Simulation summary

Nb1 Sb1 (Cmcm); r2SCAN; interband ε2 (3 eV): 16; interband ε2 (5 eV): 14
Fr2 I4 Yb1 (I4/mmm); r2SCAN+rVV10 shifted to the HSE06 gap; refractive index at long wavelengths: 1.76; electronic permittivity: 3.12; refractive index at 589 nm: 1.81; birefringence at long wavelengths: 0.013; birefringence at 589 nm: 0.023; Abbe number: 22
Rh5Ir7 (C2/m); r2SCAN; unscreened plasma energy of free electrons: 6.75 eV; least unscreened plasma energy over polarisations: 6.01 eV; plasmonic quality −ε1/ε2 at 633 nm: 0.93; sunlight absorbed by an opaque piece: 20 %; daylight through a 10 nm film: 10 %; width of hyperbolic range: 0.00 eV
CaMgAg (Pnma); r2SCAN; bulk modulus: 42 GPa